compound & symmetry & case & method & remark & energy of the pair relative to the two isolated defects [eV] \\
\hline
Si6CN7 & Pm & pair in the far arrangement & r²SCAN & doubtful: it includes the strain energy of another functional's geometry & -0.066 \\
Na5MgAg2O4 & C2 & close pair & r²SCAN & doubtful: it includes the strain energy of another functional's geometry & -0.361 \\
Sn9Se16Cl2 & C2/m & two solute atoms near each other & r2SCAN+D3(BJ) & doubtful & 0.132 \\
Sn2Re2AsS7 & Cm & pair in the far arrangement & rev-vdW-DF2 & doubtful: it includes the strain energy of another functional's geometry & 0.249 \\
Ga8SbAs7 & P-4m2 & far pair & RPBE & doubtful: it includes the strain energy of another functional's geometry & 0.003 \\
AlGe10Si & P1 & pair in the far arrangement & PET-MAD-S 1.6 (machine-learned potential) & - & 0.250 \\
Sr6Si4Sb7Se & P1 & pair in the far arrangement & PBEsol & - & -0.005 \\
Te8I & P1 & two solute atoms near each other & LDA & doubtful: it includes the strain energy of another functional's geometry & -0.380 \\